Simulation summary

MACE-MPA-0 (machine-learned potential) run on AgSn2 (space group R-3m, rhombohedral) (remark: doubtful) finished: volume = 26.5 Å³/atom